Q: What does r²SCAN give for AcCd2BiO6 (space group R3) (-3.6% biaxial strain in the (0001) plane, other dimensions held)?
A: The electron band mass is 0.30 m_0.

Task: estimate the HSE06+D3 result for Kr (space group P6₃/mmc, No. 194).
Answer: electron band mass 0.53 m_0
In experiments on Kr (solid, Fm-3m), the electron mass is 0.5 m_e (from Wannier series of methyl iodide impurity, impurity absorption spectra).

Q: What does TASK give for O (space group C2/m) (at 6 GPa)?
A: The electron band mass is 1.27 m_0.

Task: estimate the PBEsol+D3(BJ) result for AlGa₂P₃ (space group Cm, No. 8) (+1% (010) biaxial strain).
Answer: electron band mass 0.28 m_0

Task: estimate the r²SCAN result for Rb2I3BrF2 (space group I4mm).
Answer: electron band mass 0.40 m_0

Q: What does LDA give for GeSe₂Sn (space group Pm, No. 6) (+1.5% strain along [010], no Poisson relaxation)?
A: The electron band mass is 0.31 m_0.

Q: What does GLLB-SC give for BaHgP₂Sr (space group Cmc2₁, No. 36)?
A: The electron band mass is 0.21 m_0.

Q: What does LDA give for Al₄AsGa₂P₅ (space group Cm, No. 8) (+1% (001) biaxial strain)?
A: The electron band mass is 0.35 m_0.

Q: What does vdW-DF-cx give for AgBC4N4 (space group P-43m) (at 1.5 GPa)?
A: The electron band mass is 2.77 m_0.

Q: What does LDA give for C7H8S (space group P21)?
A: The electron band mass is 1.85 m_0.

Task: estimate the HSE result for PbSbAsO6 (space group P312).
Answer: electron band mass 0.37 m_0

Task: estimate the r²SCAN result for Br₅ClRb₂Sn (space group I4mm, No. 107).
Answer: electron band mass 0.39 m_0

Task: estimate the r²SCAN result for CdMgO₄Zn₂ (space group R3m, No. 160) (+1% (112̄0) biaxial strain).
Answer: electron band mass 0.21 m_0

Q: What does GGA-PBEsol give for scheelite-type O₄PbW (space group I4₁/a, No. 88) (uniaxially strained by +1% along [001])?
A: The electron band mass is 0.97 m_0.

Task: estimate the r²SCAN+D3(BJ) result for BrHILa (space group P3̄m1, No. 164).
Answer: electron band mass 1.45 m_0

Q: What does r²SCAN+D3(BJ)-ATM give for C₇H₅As (space group Pc, No. 7)?
A: The electron band mass is 2.06 m_0.